Computed values

| formula | space group | case | theory | remark | result |
|---|---|---|---|---|---|
| HfO2/SiO2/strained-Si0.75Ge0.25(001) stack (Si in-plane lattice parameter) | - | O atom (bonded to 1 Si at 1.60 Å and 1 Hf at 1.93 Å with an angle of 130°; 2.8 Å from the defect's centre; 2.4 Å into the amorphous SiO2 from the SiO2/HfO2 interface nearest the channel's lower face) at interstitial H (charge -1; 2.0 Å into the amorphous SiO2 from the Si0.75Ge0.25/SiO2 interface at the channel's lower face) in a stack | r2SCAN ΔSCF on HSE06 geometries | atoms' shifts narrowly missed their lab check; one small model of the interface; the alloy is an ordered stand-in; atoms move off their sites | ΔEB(O 1s) relative to the average inside the defect-free amorphous SiO2 on the upper channel surface -1.88 eV |
| bare Cu(111) | - | O atom (bonded to O, and to 2 Cu of the surface) of intact adsorbed HO2, coverage 1.14 per nm² | PBEsol ΔSCF on r2SCAN+rVV10 geometries | not checked against measurements; at best metastable, as a reacted form is lower | work-function-corrected O 1s binding energy shift vs. O with 2 bonded H neighbours in H2O vapour (Φ of the adsorbate-free surface added) -4.11 eV |
| non-crystalline HfO2 layer over a non-crystalline SiO2 underlayer | - | added O atom (bonded to 4 Hf at 2.13 to 2.39 Å; 1.7 Å into the amorphous HfO2 from the interface) at interstitial O (charge +2; 1.8 Å into the amorphous HfO2 from the interface) in a stack | HSE06 ΔSCF | atoms' shifts narrowly missed their lab check; one small model of the interface; includes a wider rearrangement of the stack; atoms move off their sites | ΔEB(O 1s) referenced to the average line position inside the a-HfO2 layer without the defect 0.93 eV |
| clean m-HfO2(-111) | - | O atom (in C4H9O; bonded to C, and to Hf of the surface) of reacted tBuOH (split into C4H9O (on Hf) and H (on O)), coverage 0.76 per nm² | HSE06 ΔSCF on r2SCAN+rVV10 geometries | not checked against measurements; other products may be lower | core-level O 1s binding-energy shift (relative to O bonded to H and C in gaseous tBuOH) -2.74 eV |
| bare hexagonal La2O3(0001) | - | surface O atom (bonded to 4 La; 0.9 Å below the adsorbate-free surface's top heavy atom; one of 3 alike) beside reacted hexafluorobutadiene (split into 3 × F (on La) and C4F3 (on La and O)), coverage 0.83 per nm² | r2SCAN ΔSCF on r2SCAN+rVV10 geometries | its lab check passed, but had no case like this; the substrate's O line converged slowly; other products may be lower; a little less sure, as it converged slowly | O 1s binding energy shift relative to the substrate peak 0.08 eV; final-state component of the O 1s CLS (referenced to the substrate line) 0.19 eV |
| SiO2 on Si(001) under 1.5% biaxial compression | - | O atom (bonded to 2 Si at 1.61 to 1.67 Å with an angle of 135°; 3.3 Å from the defect's centre; 0.8 Å into the amorphous SiO2 from the interface) at a Si dangling bond (backed by three Si) (charge -1; 0.5 Å into the Si from the interface) in a stack | HSE06 ΔSCF | atoms' shifts narrowly missed their lab check; one small model of the interface | ΔEB(O 1s) referenced to the average line position inside the a-SiO2 layer without the defect -1.73 eV |
| ZrO2 on Si(001) with an interfacial SiO2 layer | - | O atom (bonded to 2 Si at 1.67 to 1.68 Å with an angle of 168°; 1.7 Å from the defect's centre; 2.5 Å into the amorphous SiO2 from the Si/SiO2 interface at the channel's upper face) at interstitial H (charge +1; 1.0 Å into the amorphous SiO2 from the Si/SiO2 interface at the channel's upper face) in a stack | PBEsol ΔSCF on HSE06 geometries | atoms' shifts narrowly missed their lab check; one small model of the interface | O 1s core-level shift relative to the same atom in the defect-free structure 0.78 eV; initial-state O 1s binding energy shift relative to the same atom in the defect-free structure 0.98 eV; final-state contribution to the O 1s core-level shift relative to the same atom without the defect -0.20 eV |
| a-InGaO (In:Ga = 3:1) | - | O atom (neighbours Ga at 1.84 Å (which has 5 O), Ga at 2.01 Å (6 O), In at 2.14 Å (5 O), In at 2.33 Å (5 O); 2.84 Å from the defect) at an O vacancy holding one H (charge +1; as H on metal; the missing O was bonded to 4 In; nearest metals In at 2.2 Å, In at 2.4 Å, In at 2.6 Å, In at 2.7 Å and Ga at 2.9 Å) | LAK ΔSCF on r2SCAN geometries | not checked against measurements; a learned potential made the glass; without the cell's charged background, about 0.2 eV higher per unit of positive charge | ΔEB(O 1s) with respect to the pristine-film O average 0.50 eV |
| hydroxylated bixbyite In2O3(111), with 3.4 bridging OH per nm² | - | O atom (in CH4InO; bonded to H and In; accepting an H bond from O) of the adsorbed product of the step O-InMe2* + H2O → O-InMe(OH)* + CH4 (earlier: InMe3 binds at O-H and loses Me as CH4), coverage 0.56 per nm² | HSE06 ΔSCF on r2SCAN+rVV10 geometries | not checked against measurements; the product may have lower forms | O 1s core-level shift with respect to O bound to 2 H atoms in gaseous H2O -4.11 eV |
| adsorbate-free Pt (111) facet | - | O atom (bonded to Ru) of intact adsorbed RuO4, coverage 0.94 per nm² | RPBE ΔSCF on r2SCAN+rVV10 geometries | not checked against measurements; a charge-transfer final state, so the main line may lie higher | O 1s binding energy shift relative to O bonded to Ru in gas-phase RuO4 (work function of the adsorbate-free surface added) -4.41 eV |
| monoclinic ZrO2 | P21/c | Nb on Zr's site next to interstitial F, charge 0, atom: O with 1 Nb at 1.92 Å and 2 Zr at 2.16 to 2.24 Å, 1.9 Å from the defect | HSE06 ΔSCF on r2SCAN geometries | such values missed their lab check | O 1s core-level shift relative to the same site in the perfect crystal 0.56 eV; ΔEB(O 1s) relative to the perfect-crystal O site average 0.31 eV |
| adsorbate-free Rh (111) facet | - | O atom (in C5H7O2; bonded to C, and to Rh of the surface) of the adsorbed product of the step Cu(acac)2 → Cu(acac)* + acac*, coverage 1.01 per nm² | RPBE ΔSCF on r2SCAN+rVV10 geometries | not checked against measurements; the product may have lower forms | work-function-corrected O 1s binding energy shift vs. O with 2 bonded H neighbours in H2O vapour (Φ of the adsorbate-free surface added) -4.71 eV |
| amorphous In-Ga-Zn oxide (In:Ga:Zn = 4:1:1) | - | O atom (neighbours Zn at 1.95 Å (which has 4 O), Zn at 1.99 Å (4 O), In at 2.07 Å (5 O), In at 2.20 Å (6 O)), defect-free, quenched sample 6 | LAK ΔSCF on r2SCAN geometries | not checked against measurements; a learned potential made the glass | ΔEB(O 1s) with respect to the pristine-film O average 0.24 eV |
| a-InGaO (In:Ga = 1:5) | - | hydroxyl's O at interstitial H (charge -1; with two electrons trapped on metals) | HSE06 ΔSCF on r2SCAN geometries | a learned potential made the glass; without the cell's charged background, about 0.2 eV higher per unit of positive charge; some sites may ionize in a larger cell; some sites aren't minima in HSE06; most sites include a lasting rearrangement of the glass; most sites are probably less stable than at charge +1 | site-averaged oxygen 1s core-electron binding energy shift (ΔCEBE) for the 3 sites bonded to 1 indium and 2 gallium atoms, relative to the oxygen mean in the defect-free film 1.30 eV |
| a-GaZnO (Ga:Zn = 1:2) | - | O atom (neighbours Zn at 1.88 Å (which has 4 O), Zn at 1.89 Å (3 O), Zn at 1.91 Å (4 O); 3.21 Å from the defect) at an O vacancy (charge 0; the missing O was bonded to 1 Ga and 3 Zn; nearest metals Zn at 1.6 Å, Zn at 1.7 Å, Ga at 1.8 Å, Zn at 2.3 Å and Zn at 3.5 Å) | HSE06 ΔSCF on r2SCAN geometries | not checked against measurements; a learned potential made the glass | ΔEB(O 1s) with respect to the pristine-film O average -0.80 eV |
| Al2SiO5 film on the GaN(0001) substrate | - | O atom (bonded to 1 Si at 1.62 Å and 2 Al at 1.81 to 2.09 Å; 3.1 Å from the defect's centre; 3.1 Å into the amorphous Al2SiO5 from the interface at the Ga face (0001) of GaN) at a Ga dangling bond (backed by three N) with added OH (charge 0; 0.2 Å into the amorphous Al2SiO5 from the interface at the Ga face (0001) of GaN) in a stack | HSE06 ΔSCF | atoms' shifts narrowly missed their lab check; one small model of the interface | O 1s core-level shift relative to the same atom in the defect-free structure 0.47 eV |
| orthorhombic Hf0.5Zr0.5O2 between W(001) electrodes | - | O atom (bonded to 2 Hf at 2.11 to 2.26 Å and 2 Zr at 2.20 to 2.32 Å; 2.7 Å from the defect's centre; 3.8 Å into the orthorhombic Hf0.5Zr0.5O2 from the electrode's outer plane that the polarization points towards) at an O vacancy (4.1 Å into the orthorhombic Hf0.5Zr0.5O2 from the electrode's outer plane that the polarization points towards) in a stack | LAK ΔSCF on r2SCAN geometries | atoms' shifts narrowly missed their lab check; one small model of the interface; the shift's zero is unsure by a few tenths of an eV | O 1s CLS referenced to the mean line 3 to 5.5 Å from the electrode in the orthorhombic Hf0.5Zr0.5O2 without the defect 0.04 eV |
| non-crystalline HfO2 layer over a non-crystalline InGa3Zn2O8 underlayer | - | O atom (bonded to 1 Ga at 1.98 Å and 3 Hf at 2.19 to 2.35 Å; 2.2 Å from the defect's centre; 1.4 Å into the amorphous HfO2 from the interface) at an O vacancy (charge +2; 2.0 Å into the amorphous HfO2 from the interface) in a stack | r2SCAN ΔSCF on HSE06 geometries | atoms' shifts narrowly missed their lab check; one small model of the interface | O 1s core-level shift relative to the same atom in the defect-free structure 0.33 eV |
| TiN(001)/amorphous SiO2/TiN(001) with an excess of 1.7 O atoms nm⁻² | - | O atom (bonded to 1 Si at 1.61 Å and 1 Ti at 1.96 Å with an angle of 130°; 2.4 Å from the defect's centre; 2.0 Å into the amorphous SiO2 from the electrode's outer plane) at an O vacancy (2.0 Å into the amorphous SiO2 from the electrode's outer plane) in a stack | LAK ΔSCF on r2SCAN geometries | atoms' shifts narrowly missed their lab check; one small model of the interface | O 1s core-level shift relative to the same atom in the defect-free structure -0.16 eV |
| amorphous In-Zn oxide (In:Zn = 1:1) | - | O atom (of a hydroxyl; neighbours Zn at 1.98 Å (which has 3 O), In at 2.30 Å (6 O), Zn at 2.40 Å (5 O); H at 0.991 Å; 0.99 Å from the defect) at interstitial H (charge -1; as a hydroxyl; nearest metals Zn at 2.3 Å, In at 2.5 Å, Zn at 2.5 Å, Zn at 2.7 Å and In at 3.0 Å) | r2SCAN ΔSCF | a learned potential made the glass; it may ionize in a larger cell; metals trap two of the electrons, and in HSE06 such forms are almost never as stable as charge +1; includes a lasting rearrangement of the glass; without the cell's charged background, about 0.2 eV higher per unit of positive charge | ΔEB(O 1s) with respect to the pristine-film O average 0.52 eV |
| Al2O3/Si(001) | - | O atom (bonded to 3 Al at 1.72 to 2.02 Å; 2.4 Å from the defect's centre; 2.3 Å into the amorphous Al2O3 from the interface) at an O vacancy (charge 0; 3.8 Å into the amorphous Al2O3 from the interface) in a stack | HSE06 ΔSCF | atoms' shifts narrowly missed their lab check; one small model of the interface; includes a wider rearrangement of the stack | O 1s core-level shift relative to the same atom in the defect-free structure -0.94 eV |
| amorphous HfO2 on amorphous InGaZnO4 | - | O atom (bonded to 1 Ga at 1.85 Å, 1 Zn at 1.96 Å and 1 In at 2.15 Å; 2.6 Å from the defect's centre; 5.2 Å into the amorphous InGaZnO4 from the interface) at an O vacancy (charge 0; 6.3 Å into the amorphous InGaZnO4 from the interface) in a stack | HSE06 ΔSCF | atoms' shifts narrowly missed their lab check; one small model of the interface; includes a wider rearrangement of the stack | ΔEB(O 1s) referenced to the average line position inside the a-InGaZnO4 layer without the defect -0.35 eV |
| nitrided SiO2 on the polar faces of 4H-SiC | - | O atom (bonded to 2 Si at 1.63 to 1.64 Å with an angle of 119°; 3.6 Å from the defect's centre; 0.9 Å into the amorphous SiO2 from the interface at the Si face (0001) of 4H-SiC) at interstitial H (charge -1; 3.1 Å into the amorphous SiO2 from the interface at the Si face (0001) of 4H-SiC) in a stack | PBEsol ΔSCF on HSE06 geometries | atoms' shifts narrowly missed their lab check; one small model of the interface | ΔEB(O 1s) referenced to the average line position inside the a-SiO2 layer without the defect -1.30 eV; initial-state term of the O 1s XPS chemical shift, measured from the mean peak position within the amorphous SiO2 layer of the model without the defect -0.59 eV; total minus initial-state O 1s BE shift, both measured from the mean line inside the amorphous SiO2 with the defect absent -0.71 eV |
| amorphous In-Ga-Zn-O (In:Ga:Zn = 1:2:1) | - | O atom (neighbours Ga at 1.81 Å (which has 4 O), Zn at 1.83 Å (3 O), Zn at 1.96 Å (4 O); 2.87 Å from the defect) at an O vacancy (charge +2; the missing O was bonded to 1 In, 1 Ga and 1 Zn; nearest metals Zn at 2.4 Å, Ga at 2.8 Å, In at 2.9 Å, Ga at 3.1 Å and Ga at 3.2 Å) | HSE06 ΔSCF on r2SCAN geometries | not checked against measurements; a learned potential made the glass; without the cell's charged background, about 0.2 eV higher per unit of positive charge | ΔEB(O 1s) with respect to the pristine-film O average 0.48 eV |